DFT results

At the r2SCAN+SOC level, a Ge substitutional on Al (Ge_Al) in Y3Zn9Al2 [C2/m] (1 in 4) shows a DOS near E_F (about ±0.4 eV) of 0.406 states/eV per atom.